Simulation summary

Formula, Symmetry, Theory, Result
HfSi5N8, "Cmc21, no. 36", "the study of doping limits (r²SCAN, against HSE06's band edges)", n-type dopability limit below the conduction-band minimum (CBM) -0.34 eV
Ca3C3Se, "P-6m2, no. 187", "the study of doping limits (r²SCAN, against HSE06's band edges)", "n-type dopability limit below the conduction-band minimum (CBM) -0.34 eV; VBM-referenced Fermi energy at the hole-doping limit 0.77 eV; higher of the two doping limits, each measured into the gap from its band edge 0.77 eV"